r2SCAN run on Ca2HfTiO6 (P21/c) finished: mass per unit volume = 5.62 g/cm³, energy above the lowest-energy combination of other phases = 12 meV atom⁻¹, crystal binding energy relative to isolated atoms = 6.77 eV per atom
r2SCAN run on hexagonal Zr5C2Te3 (P-6m2), non-spin-polarized finished: mass per unit volume = 7.41 g/cm³, crystal binding energy relative to isolated atoms = 6.08 eV per atom, D(E_F) = 0.201 per eV per atom